Simulation summary

Q: What does r2SCAN+rVV10 give for MgZrPdIn (space group F-43m)?
A: The R(589 nm) is 43.04 %, the real part of the complex refractive index at 589 nm is 2.519, the extinction coefficient k at 589 nm is 2.303, the real part of the complex refractive index at 193 nm is 1.409 and the extinction coefficient k at 193 nm is 2.296.

Task: estimate the DFT (PBEsol) result for a (100) film of Ta6Nb (about 10 Å thick ({210} on the underlying cubic axes), with Hf for the outermost Ta).
Answer: near-Fermi-level density of states (DOS, window half-width ≈ 0.2 eV) 1.409 states/eV per atom

Task: estimate the PET-MAD-S 1.6 (machine-learned potential) result for HfRhAs (space group P-62m).
Answer: lowest Γ-point phonon frequency excluding acoustic modes (imaginary reported as negative) 68.22 cm-1

Q: What does hybrid DFT (HSE06) give for the (010) surface of Y3FeAg (space group P21/m) (3.8 Å film)?
A: The calculated band gap is 0.00 eV.

Task: estimate the DFT (PBEsol) result for Pb substituting for Ag in AgCuAsO4 (space group I-4) (1 in 4).
Answer: calculated largest spacing between adjacent energy levels near the Fermi level 0.664 eV and calculated energy of the lowest unoccupied state relative to the highest occupied state 0.000 eV

Q: What does r2SCAN+D3(BJ) give for TaMoReSe6 (space group Cm)?
A: The E_form is -0.73 eV per atom.

Q: What does optB88-vdW give for Ga4B2As5Sb (space group P3m1) (remark: doubtful: it includes the strain energy of another functional's geometry)?
A: The E_form is 0.00 eV per atom.

Q: What does PET-OMat-S (machine-learned potential) give for Cs2K2TeSe (space group Imma)?
A: The polycrystalline shear wave velocity is 1.172 km s⁻¹ and the Debye characteristic temperature from elastic data is 109.8 K.